- Sr2CdSb2 (Cmc21): revM11 calculated band gap 5.13 eV
- MgIn2S4 (P-42m): HSE06 calculated band gap 2.81 eV